When an ordered monolayer of the phosphonic acid C4H11O3P (R-PO(OH)2 → RPO3H* + ½ H2, R = butyl) on clean Ti(0001) (3.85 × 10¹⁴ molecules/cm², 2 per cell) is calculated with r²SCAN+rVV10 on rev-vdW-DF2 geometries (remark: not checked against measurements; r2SCAN+rVV10's magnetism here may be an artefact), the work function of the uncoated surface is 4.62 eV.
When an ordered monolayer of the carboxylic acid C19H38O2 (R-COOH → RCOO* + ½ H2, R = octadecyl) on pristine (001) surface of β-Mo2N (3.69 × 10¹⁴ molecules/cm², 2 per cell) is calculated with BEEF-vdW on rev-vdW-DF2 geometries (remark: not checked against measurements; r2SCAN+rVV10's magnetism here may be an artefact), the work function of the uncoated surface is 4.06 eV.
We ran optB88-vdW on rev-vdW-DF2 geometries on an ordered monolayer of the carboxylic acid C9H18O2 (R-COOH → RCOO* + ½ H2, R = octyl) on bare NiAl(110) (4.33 molecules per nm², 1 per cell) (remark: not checked against measurements; noisy by about 0.05 eV) and found that its work function of the uncoated surface is 4.91 eV.
We ran optB88-vdW on rev-vdW-DF2 geometries on an ordered monolayer of the carboxylic acid C13H23F3O2 (R-COOH → RCOO* + ½ H2, R = 12,12,12-trifluorododecyl) on clean Rh(111) (4.6 × 10¹⁴ molecules/cm², 2 per cell) (remark: not checked against measurements; noisy by about 0.05 eV) and found that its work function of the uncoated surface is 5.47 eV.